Relaxed structures from a DFT study of the etch step (*N)SiF3 + HCl(g) + NH3(g) → *NH + NH3(g) + SiClF3(g) (HCl breaking the last Si-N back bond, with NH3 as the proton's relay; once the site has reacted with 2 HF) on β-Si3N4(0001) with 6.0 NH2 and 6.0 NH per nm²

They can include metastable forms, forms that only their symmetry keeps from distorting, and reference structures, such as a clean host or a free molecule. Many lattices were held, and may come from another functional. Learned potentials proposed many of the starting structures, and made any amorphous part.

A slab (1 Cl, 3 F, 49 H, 69 N and 45 Si atoms), relaxed in r2SCAN+rVV10 with the first 60 atoms held:
167
Lattice="13.1581 0 0 -6.5791 11.3953 0 0 0 25" pbc="T T F"
H 10.91 0.98 6
H 6.86 1.36 6
H 1.97 1.46 6
H 4.33 4.77 6
H 0.28 5.16 6
H 8.55 5.26 6
H -2.25 8.57 6
H 6.86 8.96 6
H 1.97 9.06 6
H 4.55 1.87 6.36
H -0.66 2.73 6.36
H 9.27 3 6.36
H -2.03 5.66 6.36
H 5.92 6.52 6.36
H 2.69 6.8 6.36
H 4.55 9.46 6.36
H -0.66 10.32 6.36
H -3.89 10.6 6.36
N 8.77 0 7.2
Si 10.49 0.21 7.2
Si 7.73 1.38 7.2
Si 1.52 2.21 7.2
N -0.2 2.39 7.2
N 4.61 2.43 7.2
N 8.75 2.78 7.2
N 2.19 3.8 7.2
Si 3.91 4.01 7.2
Si 1.15 5.18 7.2
Si 8.1 6.01 7.2
N -1.97 6.22 7.2
N 6.38 6.19 7.2
N 2.17 6.58 7.2
N 8.768 7.6 7.2
Si -2.67 7.81 7.2
Si 7.73 8.98 7.2
Si 1.52 9.8 7.2
N -0.2 9.99 7.2
N 4.61 10.02 7.2
N -4.41 10.38 7.2
N 4.39 0 8.65
N 10.98 1.02 8.65
N 1.97 1.37 8.65
N 6.78 1.41 8.65
Si 5.06 1.59 8.65
Si -1.15 2.42 8.65
Si 9.25 3.59 8.65
N -2.19 3.8 8.65
N 4.41 4.82 8.65
N 0.2 5.2 8.65
N 8.55 5.17 8.65
Si -1.52 5.39 8.65
Si 5.43 6.22 8.65
Si 2.67 7.38 8.65
N 4.39 7.6 8.65
N -2.17 8.62 8.65
N 1.97 8.97 8.65
N 6.78 9 8.65
Si 5.06 9.19 8.65
Si -1.15 10.02 8.65
Si -3.91 11.18 8.65
N 8.77 0.006 10.124
Si 10.49 0.201 10.101
Si 7.74 1.398 10.101
Si 1.5 2.213 10.094
N -0.222 2.4 10.091
N 4.633 2.423 10.091
N 8.759 2.801 10.099
Si 3.916 3.999 10.114
Si 1.156 5.187 10.121
Si 8.088 6.004 10.103
N -1.938 6.215 10.1
N 6.359 6.182 10.096
N 2.178 6.592 10.096
N -4.382 7.591 10.128
Si -2.659 7.798 10.11
Si 7.742 8.98 10.103
Si 1.506 9.813 10.097
N -0.216 9.983 10.095
N 4.622 10.014 10.095
N -4.383 10.368 10.093
N 2.195 3.803 10.175
N 2.013 1.339 11.449
Si 5.078 1.572 11.536
Si -1.17 2.41 11.549
Si 5.415 6.216 11.549
Si 2.679 7.42 11.537
N 1.965 8.987 11.548
Si -3.887 11.181 11.545
N 10.986 1.001 11.552
N 6.798 1.422 11.555
Si 9.246 3.611 11.562
N -2.19 3.803 11.645
N 4.391 4.809 11.585
N 0.24 5.206 11.604
N 8.535 5.185 11.559
Si -1.495 5.383 11.563
N 4.396 7.611 11.644
N -2.166 8.594 11.566
N 6.809 9.034 11.565
Si 5.091 9.2 11.559
Si -1.151 9.986 11.563
N -2.17 11.377 11.656
H 2.183 1.955 12.238
N -0.184 2.443 12.923
N 4.524 2.443 12.891
N 8.746 2.737 12.943
N -2.045 6.245 12.925
N 6.444 6.248 12.907
N 2.203 6.537 12.912
N -0.141 10.003 12.94
N 4.569 10.06 12.945
Si 10.478 0.241 13.026
Si 7.721 1.37 13.02
Si 8.137 6.042 13.015
Si 7.736 8.997 13.041
Si 1.549 9.812 13.014
N -4.438 10.395 12.963
Si 3.992 4.042 13.091
Si 1.145 5.209 13.092
Si -2.671 7.833 13.056
N 8.772 0.007 13.179
H 0.358 1.628 13.169
N -4.382 7.633 13.174
H 9.501 2.688 13.631
N 2.29 3.952 13.594
H -2.481 5.613 13.599
H 2.905 6.625 13.639
H 6.036 6.818 13.639
H 4.126 9.428 13.614
H -0.496 10.664 13.63
H 4.33 1.827 13.671
H -0.545 2.933 13.728
H -3.791 10.499 13.74
N 6.714 1.307 14.425
N 8.657 5.224 14.431
H -0.692 5.886 14.363
N 2.113 8.972 14.423
N 10.87 1.125 14.457
N 4.689 4.673 14.525
H 5.678 4.882 14.54
N 0.123 5.29 14.472
N -2.153 8.538 14.517
N 6.842 9.041 14.517
H 6.126 2.102 14.639
H 8.417 4.262 14.611
H 1.686 8.073 14.607
H -1.199 8.864 14.574
H 5.992 9.586 14.564
H 11.83 1.295 14.718
Si 2.084 3.255 15.113
H 6.813 8.23 15.116
H -2.769 9.106 15.091
H 4.177 5.261 15.166
H 10.363 0.796 15.27
H 7.193 0.996 15.261
H 8.842 5.764 15.264
H 2.093 9.542 15.26
F 3.163 2.116 15.405
H 0.572 5.489 15.358
F 0.746 2.481 15.458
H -4.946 10.103 15.674
H 2.495 0.113 16.054
N -4.135 10.502 16.155
F 2.243 4.294 16.307
H -6.068 11.112 16.917
H -4.109 10.238 17.131
Cl 5.947 11.282 17.512

A slab (1 Cl, 3 F, 49 H, 69 N and 45 Si atoms), relaxed in r2SCAN+rVV10 with the first 60 atoms held:
167
Lattice="13.1581 0 0 -6.5791 11.3953 0 0 0 25" pbc="T T F"
H 10.91 0.98 6
H 6.86 1.36 6
H 1.97 1.46 6
H 4.33 4.77 6
H 0.28 5.16 6
H 8.55 5.26 6
H -2.25 8.57 6
H 6.86 8.96 6
H 1.97 9.06 6
H 4.55 1.87 6.36
H -0.66 2.73 6.36
H 9.27 3 6.36
H -2.03 5.66 6.36
H 5.92 6.52 6.36
H 2.69 6.8 6.36
H 4.55 9.46 6.36
H -0.66 10.32 6.36
H -3.89 10.6 6.36
N 8.77 0 7.2
Si 10.49 0.21 7.2
Si 7.73 1.38 7.2
Si 1.52 2.21 7.2
N -0.2 2.39 7.2
N 4.61 2.43 7.2
N 8.75 2.78 7.2
N 2.19 3.8 7.2
Si 3.91 4.01 7.2
Si 1.15 5.18 7.2
Si 8.1 6.01 7.2
N -1.97 6.22 7.2
N 6.38 6.19 7.2
N 2.17 6.58 7.2
N 8.768 7.6 7.2
Si -2.67 7.81 7.2
Si 7.73 8.98 7.2
Si 1.52 9.8 7.2
N -0.2 9.99 7.2
N 4.61 10.02 7.2
N -4.41 10.38 7.2
N 4.39 0 8.65
N 10.98 1.02 8.65
N 1.97 1.37 8.65
N 6.78 1.41 8.65
Si 5.06 1.59 8.65
Si -1.15 2.42 8.65
Si 9.25 3.59 8.65
N -2.19 3.8 8.65
N 4.41 4.82 8.65
N 0.2 5.2 8.65
N 8.55 5.17 8.65
Si -1.52 5.39 8.65
Si 5.43 6.22 8.65
Si 2.67 7.38 8.65
N 4.39 7.6 8.65
N -2.17 8.62 8.65
N 1.97 8.97 8.65
N 6.78 9 8.65
Si 5.06 9.19 8.65
Si -1.15 10.02 8.65
Si -3.91 11.18 8.65
N 8.773 0.007 10.118
Si 10.491 0.202 10.101
Si 7.741 1.395 10.101
Si 1.499 2.21 10.096
N -0.222 2.4 10.091
N 4.631 2.421 10.092
N 8.757 2.802 10.099
Si 3.916 3.997 10.112
Si 1.157 5.185 10.119
Si 8.088 6.003 10.104
N -1.938 6.216 10.102
N 6.36 6.184 10.097
N 2.179 6.588 10.096
N -4.384 7.591 10.133
Si -2.66 7.798 10.105
Si 7.739 8.982 10.104
Si 1.51 9.814 10.098
N -0.215 9.984 10.094
N 4.623 10.015 10.095
N -4.385 10.369 10.094
N 2.195 3.799 10.178
N 10.993 1.001 11.55
N 2.013 1.334 11.455
Si 5.083 1.569 11.535
Si 5.41 6.219 11.547
Si 2.674 7.425 11.535
N 1.963 8.989 11.545
N 6.798 1.415 11.552
Si -1.171 2.412 11.551
Si 9.243 3.604 11.566
N -2.194 3.804 11.649
N 4.391 4.81 11.579
N 0.239 5.199 11.603
N 8.535 5.184 11.561
Si -1.495 5.381 11.564
N 4.393 7.613 11.64
N -2.168 8.599 11.56
N 6.806 9.039 11.57
Si 5.083 9.203 11.561
Si -1.143 9.991 11.562
Si -3.885 11.176 11.551
N -2.169 11.375 11.657
H 2.252 1.961 12.217
N -0.202 2.444 12.929
N 4.53 2.442 12.891
N 8.74 2.732 12.945
N -2.048 6.245 12.934
N 6.437 6.246 12.908
N 2.195 6.538 12.903
N -0.147 9.977 12.948
Si 10.474 0.246 13.028
Si 7.723 1.355 13.02
Si 8.127 6.033 13.015
Si -2.676 7.837 13.028
Si 7.741 8.997 13.036
Si 1.549 9.8 13.03
N 4.563 10.055 12.953
N -4.419 10.385 12.977
H 0.467 1.722 13.133
Si 3.997 4.042 13.081
Si 1.152 5.21 13.086
N 2.193 11.39 13.143
N -4.382 7.625 13.189
H 9.501 2.643 13.627
N 2.295 3.948 13.588
H -2.523 5.612 13.582
H 4.083 9.426 13.602
H -0.496 10.642 13.639
H 4.355 1.83 13.679
H -0.404 3.079 13.686
H 2.788 6.761 13.693
H 6.007 6.761 13.666
H -3.681 10.356 13.681
H -0.7 5.858 14.332
N 10.841 1.167 14.431
N 6.725 1.269 14.428
N 8.659 5.204 14.424
N -2.232 8.721 14.439
N 2.105 8.974 14.425
H 5.865 9.397 14.438
H 11.769 1.551 14.519
N 4.683 4.634 14.542
N 0.118 5.269 14.459
N 6.816 9.043 14.512
H 8.444 4.225 14.555
H 5.688 4.744 14.578
H -1.253 8.919 14.597
H 6.15 2.061 14.679
H 1.63 8.14 14.736
Si 2.153 3.282 15.125
H 4.237 5.372 15.069
H 6.832 8.213 15.09
H 7.215 0.92 15.244
H 2.479 9.505 15.21
H 10.556 0.691 15.288
H 8.714 5.717 15.292
H -2.688 8.415 15.288
F 3.19 2.117 15.429
H 0.552 5.461 15.354
F 0.785 2.523 15.472
H 7.11 10.412 15.656
H 0.401 0.68 16.039
F 2.272 4.325 16.314
N -6.298 11.127 16.394
H 5.814 10.91 16.625
Cl 4.081 10.235 16.824
H -5.729 11.005 17.225

A slab (1 Cl, 3 F, 49 H, 69 N and 45 Si atoms), relaxed in r2SCAN+rVV10 with the first 60 atoms held:
167
Lattice="13.1581 0 0 -6.5791 11.3953 0 0 0 25" pbc="T T F"
H 10.91 0.98 6
H 6.86 1.36 6
H 1.97 1.46 6
H 4.33 4.77 6
H 0.28 5.16 6
H 8.55 5.26 6
H -2.25 8.57 6
H 6.86 8.96 6
H 1.97 9.06 6
H 4.55 1.87 6.36
H -0.66 2.73 6.36
H 9.27 3 6.36
H -2.03 5.66 6.36
H 5.92 6.52 6.36
H 2.69 6.8 6.36
H 4.55 9.46 6.36
H -0.66 10.32 6.36
H -3.89 10.6 6.36
N 8.77 0 7.2
Si 10.49 0.21 7.2
Si 7.73 1.38 7.2
Si 1.52 2.21 7.2
N -0.2 2.39 7.2
N 4.61 2.43 7.2
N 8.75 2.78 7.2
N 2.19 3.8 7.2
Si 3.91 4.01 7.2
Si 1.15 5.18 7.2
Si 8.1 6.01 7.2
N -1.97 6.22 7.2
N 6.38 6.19 7.2
N 2.17 6.58 7.2
N 8.768 7.6 7.2
Si -2.67 7.81 7.2
Si 7.73 8.98 7.2
Si 1.52 9.8 7.2
N -0.2 9.99 7.2
N 4.61 10.02 7.2
N -4.41 10.38 7.2
N 4.39 0 8.65
N 10.98 1.02 8.65
N 1.97 1.37 8.65
N 6.78 1.41 8.65
Si 5.06 1.59 8.65
Si -1.15 2.42 8.65
Si 9.25 3.59 8.65
N -2.19 3.8 8.65
N 4.41 4.82 8.65
N 0.2 5.2 8.65
N 8.55 5.17 8.65
Si -1.52 5.39 8.65
Si 5.43 6.22 8.65
Si 2.67 7.38 8.65
N 4.39 7.6 8.65
N -2.17 8.62 8.65
N 1.97 8.97 8.65
N 6.78 9 8.65
Si 5.06 9.19 8.65
Si -1.15 10.02 8.65
Si -3.91 11.18 8.65
N 8.771 0.019 10.116
Si 10.493 0.209 10.106
Si 7.737 1.406 10.101
Si 1.504 2.206 10.097
N -0.22 2.391 10.102
N 4.622 2.418 10.088
N 8.756 2.808 10.1
Si 3.931 4.006 10.137
Si 1.166 5.179 10.102
Si 8.08 6.001 10.104
N -1.933 6.21 10.111
N 6.353 6.181 10.102
N 2.175 6.59 10.092
N 8.774 7.586 10.13
Si -2.66 7.789 10.103
Si 7.736 8.972 10.101
Si 1.516 9.827 10.09
N -0.207 9.98 10.086
N 4.622 10.018 10.096
N -4.387 10.356 10.083
N 2.206 3.795 10.189
N 2.024 1.319 11.456
N 6.783 1.432 11.55
Si 5.065 1.553 11.521
Si 2.657 7.44 11.531
N 1.971 9.013 11.537
Si -1.134 9.973 11.547
Si -3.87 11.153 11.525
N 10.974 1.015 11.559
Si -1.167 2.414 11.57
Si 9.246 3.613 11.565
N 4.409 4.791 11.63
N 0.248 5.165 11.572
N 8.546 5.192 11.56
Si -1.48 5.376 11.578
Si 5.408 6.216 11.569
N 4.38 7.61 11.647
N -2.156 8.584 11.557
N 6.809 9.043 11.567
Si 5.082 9.201 11.563
N -2.16 11.349 11.62
N -2.192 3.805 11.667
H 2.489 1.942 12.117
H 0.602 1.764 12.88
N 4.384 2.361 12.853
N -0.124 2.468 12.916
N 8.729 2.746 12.942
N 6.461 6.304 12.905
N 2.083 6.624 12.904
N -0.15 9.977 12.941
N 4.574 10.078 12.938
Si 10.451 0.241 13.028
Si 7.704 1.379 13.014
Si 1.223 5.157 13
Si 8.145 6.049 13.012
N -1.955 6.25 12.972
Si -2.639 7.817 13.032
Si 7.742 8.987 13.032
Si 1.547 9.808 13.02
N -4.367 10.368 12.98
N 8.739 0.013 13.145
Si 4.038 4.005 13.181
N -4.348 7.632 13.178
H 9.493 2.675 13.619
H 2.783 6.682 13.638
H 6.1 6.924 13.63
H 4.201 9.446 13.646
H -3.543 10.169 13.561
H -0.521 10.632 13.627
H 4.549 1.818 13.695
H -2.378 5.628 13.664
H -0.526 2.527 13.845
N 2.392 4.117 13.766
H 2.018 0.43 14.222
H 5.97 4.772 14.201
H 2.316 2.118 14.317
N 6.671 1.372 14.409
N 8.686 5.214 14.417
N -2.221 8.742 14.434
N 6.751 8.933 14.439
N 2.134 9.037 14.44
N 10.769 1.112 14.458
H 8.42 4.247 14.541
N 5.074 4.399 14.491
N 0.374 5.191 14.58
H -1.24 8.914 14.606
H 6.105 9.695 14.595
H 6.253 2.264 14.673
H 1.872 8.107 14.723
H -0.261 4.413 14.797
N 2.137 1.249 14.855
H 11.66 1.326 14.9
H -0.086 6.049 14.872
H 7.099 0.956 15.228
H 10.078 0.986 15.185
H 4.717 4.973 15.243
H 2.295 9.634 15.239
H 8.63 5.728 15.286
H -2.69 8.435 15.278
H 7.234 8.689 15.294
H 1.257 1.483 15.422
H 2.911 1.114 15.499
Si 1.986 4.68 15.514
F 2.881 6.044 15.54
Cl -0.191 2.446 16.209
F 2.913 3.52 16.168
F 1.215 4.997 16.904

A slab (1 Cl, 3 F, 49 H, 69 N and 45 Si atoms), relaxed in r2SCAN+rVV10 with the first 60 atoms held:
167
Lattice="13.1581 0 0 -6.5791 11.3953 0 0 0 25" pbc="T T F"
H 10.91 0.98 6
H 6.86 1.36 6
H 1.97 1.46 6
H 4.33 4.77 6
H 0.28 5.16 6
H 8.55 5.26 6
H -2.25 8.57 6
H 6.86 8.96 6
H 1.97 9.06 6
H 4.55 1.87 6.36
H -0.66 2.73 6.36
H 9.27 3 6.36
H -2.03 5.66 6.36
H 5.92 6.52 6.36
H 2.69 6.8 6.36
H 4.55 9.46 6.36
H -0.66 10.32 6.36
H -3.89 10.6 6.36
N 8.77 0 7.2
Si 10.49 0.21 7.2
Si 7.73 1.38 7.2
Si 1.52 2.21 7.2
N -0.2 2.39 7.2
N 4.61 2.43 7.2
N 8.75 2.78 7.2
N 2.19 3.8 7.2
Si 3.91 4.01 7.2
Si 1.15 5.18 7.2
Si 8.1 6.01 7.2
N -1.97 6.22 7.2
N 6.38 6.19 7.2
N 2.17 6.58 7.2
N 8.768 7.6 7.2
Si -2.67 7.81 7.2
Si 7.73 8.98 7.2
Si 1.52 9.8 7.2
N -0.2 9.99 7.2
N 4.61 10.02 7.2
N -4.41 10.38 7.2
N 4.39 0 8.65
N 10.98 1.02 8.65
N 1.97 1.37 8.65
N 6.78 1.41 8.65
Si 5.06 1.59 8.65
Si -1.15 2.42 8.65
Si 9.25 3.59 8.65
N -2.19 3.8 8.65
N 4.41 4.82 8.65
N 0.2 5.2 8.65
N 8.55 5.17 8.65
Si -1.52 5.39 8.65
Si 5.43 6.22 8.65
Si 2.67 7.38 8.65
N 4.39 7.6 8.65
N -2.17 8.62 8.65
N 1.97 8.97 8.65
N 6.78 9 8.65
Si 5.06 9.19 8.65
Si -1.15 10.02 8.65
Si -3.91 11.18 8.65
N 8.771 0.004 10.127
Si 10.491 0.2 10.105
Si 7.737 1.393 10.102
Si 1.508 2.213 10.093
N -0.22 2.4 10.103
N 4.629 2.415 10.097
N 8.759 2.797 10.097
Si 3.926 3.998 10.117
Si 1.163 5.183 10.097
Si 8.087 6.007 10.102
N -1.953 6.215 10.097
N 6.363 6.191 10.095
N 2.177 6.59 10.098
N -4.382 7.594 10.13
Si -2.663 7.801 10.103
Si 7.738 8.98 10.103
Si 1.511 9.809 10.101
N -0.213 9.986 10.094
N 4.621 10.012 10.097
N -4.389 10.37 10.092
N 2.201 3.801 10.153
N 2.007 1.336 11.462
Si -3.889 11.172 11.549
N 10.982 1.002 11.562
N 6.794 1.425 11.555
Si 5.075 1.577 11.556
Si -1.169 2.408 11.559
Si 9.241 3.605 11.558
N 4.425 4.799 11.575
N 0.217 5.195 11.558
N 8.545 5.184 11.555
Si -1.507 5.383 11.552
Si 5.422 6.211 11.56
Si 2.665 7.41 11.554
N 4.385 7.597 11.649
N -2.157 8.597 11.557
N 1.961 8.982 11.552
N 6.803 9.022 11.561
Si 5.082 9.184 11.557
Si -1.143 9.997 11.561
N 10.961 3.801 11.659
N -2.173 11.378 11.66
H 2.311 1.976 12.193
N 4.531 2.434 12.93
N 8.745 2.729 12.94
N 6.443 6.236 12.923
N 2.136 6.541 12.932
N -0.145 9.99 12.945
N 4.58 10.051 12.94
Si 10.468 0.211 13.023
Si 7.717 1.361 13.018
H 0.497 1.731 13.036
N -0.205 2.461 12.979
Si 1.196 5.13 12.975
Si 8.127 6.026 13.014
N -2.003 6.248 12.953
Si -2.667 7.836 13.024
Si 7.729 8.971 13.031
Si 1.55 9.798 13.03
N -4.404 10.348 12.962
Si 3.987 4.05 13.082
N 8.765 0.003 13.159
N -4.367 7.611 13.176
N 2.29 3.909 13.343
H 4.132 1.819 13.635
H 9.486 2.724 13.639
H -2.525 5.628 13.582
H 6.074 6.861 13.639
H 4.165 9.416 13.626
H -3.636 10.27 13.632
H -0.491 10.662 13.631
H 2.846 6.555 13.663
H -0.798 2.42 13.802
H 2.019 3.064 13.845
H -0.556 4.371 14.317
H -0.525 5.995 14.291
N 6.717 1.29 14.423
N 0.078 5.165 14.432
N 8.707 5.193 14.412
N -2.221 8.723 14.434
N 6.734 8.88 14.434
N 2.143 9.009 14.433
N 10.881 1.045 14.482
N 4.516 4.893 14.473
H 1.786 0.482 14.613
H 6.07 2.05 14.584
H 8.384 4.249 14.572
H -1.241 8.924 14.58
H 6.051 9.609 14.582
H 5.487 5.07 14.667
H 1.841 8.086 14.711
H 11.802 0.983 14.894
N 2.143 1.328 15.056
H 10.192 0.967 15.218
H 2.247 9.603 15.244
H 7.189 1.021 15.276
H 3.951 4.781 15.305
H 8.708 5.731 15.269
H -2.659 8.404 15.289
H 7.222 8.655 15.291
H 1.404 1.733 15.629
H 2.87 1.037 15.702
F 1.655 6.435 15.813
Si 0.76 5.092 16.14
Cl -0.452 3.211 16.439
F 2.06 4.25 16.548
F -0.133 5.825 17.236

A slab (1 Cl, 3 F, 49 H, 69 N and 45 Si atoms), relaxed in r2SCAN+rVV10 with the first 60 atoms held:
167
Lattice="13.1581 0 0 -6.5791 11.3953 0 0 0 25" pbc="T T F"
H 10.91 0.98 6
H 6.86 1.36 6
H 1.97 1.46 6
H 4.33 4.77 6
H 0.28 5.16 6
H 8.55 5.26 6
H -2.25 8.57 6
H 6.86 8.96 6
H 1.97 9.06 6
H 4.55 1.87 6.36
H -0.66 2.73 6.36
H 9.27 3 6.36
H -2.03 5.66 6.36
H 5.92 6.52 6.36
H 2.69 6.8 6.36
H 4.55 9.46 6.36
H -0.66 10.32 6.36
H -3.89 10.6 6.36
N 8.77 0 7.2
Si 10.49 0.21 7.2
Si 7.73 1.38 7.2
Si 1.52 2.21 7.2
N -0.2 2.39 7.2
N 4.61 2.43 7.2
N 8.75 2.78 7.2
N 2.19 3.8 7.2
Si 3.91 4.01 7.2
Si 1.15 5.18 7.2
Si 8.1 6.01 7.2
N -1.97 6.22 7.2
N 6.38 6.19 7.2
N 2.17 6.58 7.2
N 8.768 7.6 7.2
Si -2.67 7.81 7.2
Si 7.73 8.98 7.2
Si 1.52 9.8 7.2
N -0.2 9.99 7.2
N 4.61 10.02 7.2
N -4.41 10.38 7.2
N 4.39 0 8.65
N 10.98 1.02 8.65
N 1.97 1.37 8.65
N 6.78 1.41 8.65
Si 5.06 1.59 8.65
Si -1.15 2.42 8.65
Si 9.25 3.59 8.65
N -2.19 3.8 8.65
N 4.41 4.82 8.65
N 0.2 5.2 8.65
N 8.55 5.17 8.65
Si -1.52 5.39 8.65
Si 5.43 6.22 8.65
Si 2.67 7.38 8.65
N 4.39 7.6 8.65
N -2.17 8.62 8.65
N 1.97 8.97 8.65
N 6.78 9 8.65
Si 5.06 9.19 8.65
Si -1.15 10.02 8.65
Si -3.91 11.18 8.65
N 8.769 0.006 10.124
Si 10.488 0.198 10.101
Si 7.737 1.397 10.102
Si 1.512 2.214 10.094
N -0.216 2.398 10.096
N 4.636 2.418 10.097
N 8.76 2.798 10.098
Si 3.93 3.998 10.12
Si 1.168 5.186 10.088
Si 8.086 6.007 10.101
N -1.951 6.213 10.097
N 6.357 6.18 10.098
N 2.177 6.596 10.102
N -4.384 7.592 10.118
Si -2.664 7.8 10.107
Si 7.739 8.979 10.103
Si 1.506 9.814 10.098
N -0.215 9.986 10.094
N 4.62 10.01 10.099
N -4.392 10.375 10.099
N 2.205 3.805 10.165
N 2.028 1.356 11.462
Si -1.168 2.405 11.547
N 0.223 5.184 11.539
N 10.973 1.005 11.554
N 6.797 1.427 11.558
Si 5.076 1.568 11.551
Si 9.245 3.609 11.558
N 4.404 4.798 11.595
N 8.552 5.187 11.55
Si -1.507 5.384 11.556
Si 5.421 6.21 11.566
Si 2.663 7.426 11.554
N -2.16 8.591 11.559
N 1.964 8.996 11.552
N 6.805 9.008 11.558
Si 5.09 9.186 11.56
Si -1.151 9.986 11.562
Si -3.891 11.18 11.558
N -2.191 3.798 11.658
N 4.383 7.598 11.66
N -2.172 11.374 11.656
H 2.284 1.99 12.216
N 4.52 2.422 12.922
N 8.739 2.739 12.942
N 6.461 6.25 12.914
N -0.14 10.003 12.938
N 4.59 10.062 12.941
Si 10.473 0.221 13.019
Si 7.716 1.37 13.022
H 0.474 1.663 13.001
N -0.196 2.426 12.956
Si 1.176 5.162 12.952
Si 8.151 6.042 13.005
N -1.963 6.249 12.95
N 2.117 6.58 12.95
Si 7.74 8.983 13.031
Si 1.549 9.815 13.024
N -4.454 10.391 12.964
Si 3.983 4.03 13.101
N -4.355 7.627 13.146
Si -2.643 7.823 13.054
N 8.769 0.014 13.174
N 2.279 3.946 13.475
H -2.402 5.641 13.643
H 2.892 6.509 13.613
H 6.111 6.904 13.615
H 4.213 9.431 13.648
H -0.512 10.637 13.644
H 4.211 1.799 13.662
H 9.459 2.767 13.66
H -0.806 2.375 13.765
H -3.95 10.626 13.821
N 6.718 1.308 14.432
H -0.647 4.499 14.369
N 4.599 4.899 14.446
N 8.715 5.219 14.417
N 6.756 8.865 14.445
N 2.136 9.013 14.435
N 10.916 1.06 14.481
N 0.266 4.927 14.488
H 5.586 5.105 14.486
N -2.128 8.504 14.533
H 6.098 2.085 14.614
H 8.337 4.305 14.626
H 1.836 8.071 14.632
H -1.139 8.72 14.563
H 6.127 9.627 14.654
H 11.827 0.851 14.874
H -2.64 9.305 14.895
Si 1.696 3.664 15.076
H 0.133 5.762 15.052
H 10.233 0.919 15.216
H 8.773 5.798 15.245
H 7.184 1.009 15.279
H 7.266 8.588 15.275
H 2.165 9.578 15.273
H 4.208 4.711 15.359
F 2.862 2.555 15.488
F 0.518 2.682 15.648
H 3.101 0.642 15.82
N -3.392 11.027 15.912
F 2.108 4.711 16.232
H -4.231 10.725 16.401
H -2.619 10.867 16.551
H 0.297 1.249 16.72
Cl 13.044 0.152 17.276
